Simulation summary

- Zn8AgAu [P2/m]: LDA D(E) averaged from about 0.2 eV below to about 0.2 eV above E_F 0.302 states/eV per atom
- Au2Sb [#225]: HSE06 mean atomic volume 22.9 A^3/atom
- InGa2AlSb4 [#38]: HSE06 E_form -0.24 eV/atom
- Ti4NbWAl6 [#12]: PBEsol lowest zone-center optical phonon frequency (negative if imaginary) 80.08 cm-1